Crystal & System & Theory & Mean number of bonds to the surface [per molecule] & Mean bond length from the molecule's O to the surface's Ga [Å] \\
\hline
bare GaN(10-10) & ordered monolayer of the carboxylic acid C3H6O2 (R-COOH → RCOO* + H*, R = ethyl, H* on a surface anion), 4.06 molecules per nm², 2 per cell & rev-vdW-DF2 & 1.5 & 1.95 \\